Within rev-vdW-DF2, Ca2SeTe (P4/mmm, tetragonal) is found to have a heat of formation of -1.89 eV per atom. AuCaPt2Y2 (I4mm, tetragonal) was studied in r2SCAN+D3(BJ)-ATM, where its atomic volume equals 21.6 Å3/atom.